{"compound": "polar orthorhombic (Pca21) ZrO2", "system": "(101) film at +1% biaxial strain", "method": "PBEsol", "remark": "not checked against measurements", "a lattice parameter [angstrom]": 5.259, "cell parameter b [angstrom]": 5.101, "c lattice parameter [angstrom]": 5.074}
{"compound": "low-density amorphous structure of InGaZnO4 at 5.24 grams per cubic centimetre", "system": "In atom (bonded to 4 O at 2.02 to 2.17 Å), sample 4, generated by quenching, no defect introduced", "method": "r2SCAN", "remark": "such values missed their lab check, which had only other elements; a learned potential made the glass", "C_Q(¹¹⁵In) [MHz]": 328, "EFG asymmetry parameter η": 0.74}
{"compound": "hydroxylated monoclinic HfO2(-111) surface (2.3 terminal OH/nm², 2.3 bridging OH/nm²)", "system": "C atom (bonded to 2 H, N and C) of intact adsorbed (3-aminopropyl)triethoxysilane, θ = 0.76 nm⁻²", "method": "r²SCAN on r²SCAN+rVV10 geometries", "remark": "partly dissociated, with a bond stretched by over 18%; a bond of the surface opens", "Bader atomic charge q(C) in the electronic ground state [e]": 0.33, "C Bader charge (core-hole state, incl. hole charge) [e]": -0.76, "Bader electron gain ΔN of the adsorbate in response to core ionization (overestimates the transferred charge)": 0.14}
{"compound": "bond scission of adsorbed CHNH that gives HCN* and H* on nickel (111)", "method": "RPBE//rev-vdW-DF2", "activation energy from the adsorbed reactant [eV]": 1.27}
{"compound": "aluminium antimonide", "space_group": "F-43m, No. 216", "system": "Y substituting for Al at an intrinsic stacking fault (ISF) on (111), q = 0, with respect to the same defect in the bulk", "method": "PBEsol on rescaled r²SCAN geometries (VASP)", "remark": "not checked against measurements", "relative energy of the site with local hexagonal stacking 0.5 Å from the fault midplane on the cation-face side [eV]": -0.121, "site energy at 3.1 Å from the fault center toward the anion face (hexagonal stacking) [eV]": -0.049}
{"compound": "amorphous In-Ga-Zn oxide (In:Ga:Zn = 1:3:2)", "system": "In atom (bonded to 5 O; 3.30 Å from the defect) at interstitial H (charge -1; as a hydroxyl; nearest metals Zn at 2.6 Å, Ga at 2.6 Å, Ga at 2.7 Å, In at 3.3 Å and In at 3.3 Å)", "method": "LAK on r²SCAN geometries", "remark": "such values missed their lab check, which had only other elements; a learned potential made the glass; metals trap two of the electrons, and in HSE06 such forms are almost never as stable as charge +1", "C_Q(¹¹⁵In) [MHz]": -200}
{"compound": "IrCl(ads) → Ir(ads) + Cl(ads) on mixed Al/Ir-terminated IrAl(110)", "method": "optB88-vdW//rev-vdW-DF2", "remark": "this method puts whole depositions too far uphill", "ΔE of reaction with adsorbates at infinite separation [eV]": 0.54}
{"compound": "germanium", "system": "C-vacancy complex (VGe–CGe), N↑ − N↓ equivalent to 2 μB at q = -2 and 1 μB at q = -3", "method": "r²SCAN + one-dimensional multiphonon theory with HSE06 coupling", "remark": "the spin is unsure; depends on the cell's size; one charge would lose its carrier to a band; such values missed their lab check badly, and real capture can be far faster", "electron trapping cross-section at 300 K, direct multiphonon mechanism, trap charge -2 before capture [cm²]": 1.8e-19}
{"compound": "Ge4Se3S", "space_group": "P-1", "system": "As on S's site, an ordered alloy", "method": "HSE06", "nearest-neighbour As–Ge distance, charge state 0 [angstrom]": 2.50, "Δr(As) from the lattice site, q = 0 [angstrom]": 0.26, "nearest-neighbour As–Ge distance, charge state -1 [angstrom]": 2.53, "Δr(As) from the lattice site, q = -1 [angstrom]": 0.19}
{"compound": "amorphous Si2N2O with one added Sb atom", "system": "net charge +1, Fermi energy at midgap, cell average over ground-state sites", "method": "DD-PBE0 on r²SCAN geometries", "remark": "not checked against measurements; a learned potential made the glass; the guest binds to a flaw of the glass in some cells", "solution energy relative to an isolated Sb atom [eV]": 0.22}
{"compound": "bare W(110)", "system": "reaction [C2H3O2]* + Mo(PhEt)2 → [C2H3O2]Mo(PhEt)* + PhEt (Mo(PhEt)2 = bis(ethylbenzene)molybdenum) at a full inhibitor layer of acetic acid (bound by AcOH → C2H3O2* + ½ H2; 7.4 per nm²), less one molecule per cell,, 1.48 nm² cell, gas at 10 Pa", "method": "transition-state theory on optB88-vdW//r²SCAN+rVV10", "remark": "not checked against measurements; from a constrained structure, not a true saddle; the top may be a constrained point on the way into the layer; the true top may be higher; with estimated vibrations", "log k (base 10, k in s⁻¹) for the surface reaction from the adsorbed state at 250 °C": -18.3}
{"compound": "a single Ir adatom on Cu(110)", "method": "transition-state theory on PBEsol with r²SCAN+rVV10's prefactor", "remark": "the same calculation in r2SCAN+rVV10 missed its lab check on barriers; the adatom is metastable, as it's lower once it enters or rearranges the surface", "hopping rate per path in the second easiest direction at 25 °C [s⁻¹]": 3.8e-32, "hopping rate per path in the second easiest direction at 100 °C [s⁻¹]": 2.7e-23, "hopping rate per path in the second easiest direction at 250 °C [s⁻¹]": 3.2e-13, "hopping rate per path in the second easiest direction at 400 °C [s⁻¹]": 1.3e-07}